With HSE06, we obtain for Al on Si's site next to interstitial Cu in α-quartz SiO2 in P3221 (charge -1, spin 1/2, about C2 symmetry, nucleus: O with 2 Si at 1.60 to 1.72 Å, 2.54 Å from the atom with the most spin, mean of 2 alike) (remark: this charge is never the stable one) a ¹⁷O isotropic hyperfine coupling constant of -120 MHz, an axial component of the ¹⁷O hyperfine tensor, (A∥ − A_iso)/2 of -24.3 MHz, an oxygen-17 quadrupole coupling constant (QCC) of -4.53 MHz, an asymmetry parameter η of 0.48, a net unpaired spin inside the atomic Voronoi polyhedron of 0.153 electrons and a local s-channel spin population (PAW-sphere projection) of 0.013 electrons.
Calculations on a vacancy of O in θ-Al2O3 in C2/m (charge -1, spin 1/2, on the O site with 3 Al at a mean 1.79 Å, about Cs symmetry, nucleus: O with 4 Al at 1.88 to 1.98 Å, 4.4 Å from the atom with the most spin, mean of 2 alike) with PBEsol on HSE06 geometries yield a ¹⁷O isotropic hyperfine coupling constant of -18.8 MHz, an axial component of the ¹⁷O hyperfine tensor, (A∥ − A_iso)/2 of -3.22 MHz, an oxygen-17 quadrupole coupling constant (QCC) of -0.53 MHz and a net unpaired spin inside the atomic Voronoi polyhedron of 0.026 electrons.
Calculations on C on O's site in HfO2 in Pca21 (charge -1, spin 1/2, on the O site with 4 Hf at a mean 2.18 Å, about C1 symmetry, nucleus: O with 3 Hf at 2.02 to 2.16 Å, 2.84 Å from the atom with the most spin) with DD-PBE0 on HSE06 geometries (remark: the electron may be partly the host's own) yield a ¹⁷O isotropic hyperfine coupling constant of -6.09 MHz, an axial component of the ¹⁷O hyperfine tensor, (A∥ − A_iso)/2 of -2.54 MHz, an oxygen-17 quadrupole coupling constant (QCC) of 1.74 MHz and a net unpaired spin inside the atomic Voronoi polyhedron of 0.015 electrons.